[DFT-PBEsol] Pd5Pb3 (C2/c), r2SCAN structure, axes c < b < a: product ρλ of resistivity and mean free path (constant mean free path, from the conductivity's mean over directions) = 18.0 ×10⁻¹⁶ Ω m²
[r²SCAN+rVV10] Mo (110), bare, reaction MoCl5 → MoCl4* + Cl* at a full inhibitor layer of acetone (bound by acetone → C3H5O* + ½ H2; 4.6 per nm²), slab cell with a surface area of 1.54 nm² (remark: not checked against measurements; from a constrained structure, not a true saddle; the inhibitors move aside, over an unknown barrier): transition-state energy (relative to the separated reactants) = -1.50 eV
[r²SCAN+rVV10] monoclinic (P21/c) ZrO2 with Si on 6.25% of the cation sites, with the dopants filling adjacent cation planes in turn, normal to the polar phase's c axis, stress-free, Zr30Si2O64 cell (remark: not checked against measurements; the monoclinic phase is strongly distorted): Hill bulk modulus = 183 GPa, Hill shear modulus = 82 GPa
[HSE06 on r²SCAN geometries] SiC (P6_3mc), 1/3[2-1-10](0001) slip, n-type 4H, shuffle set, electron carrier density 2×10²⁰ e⁻/cm³ (remark: not checked against measurements): unstable stacking fault energy (also relaxed sideways) = 3989 mJ/m²